Computed values

Task: estimate the HISS result for the near-interface arsenic dangling bond (backed by two gallium atoms and one aluminum atom) in a stack of Al₂O₃ on arsenic-terminated GaAs(001) (1.0 Å into the GaAs from interface 2, the lower As-terminated (001) face of GaAs against Al2O3, total charge +1, reaction: As-H + H on an anion → bare As + H2) (remark: one path at one site in one model; the bonds that change differ from those named; an end point may not be fully relaxed; more than one step, with one saddle converged; not checked against measurements).
Answer: reverse barrier 2.26 eV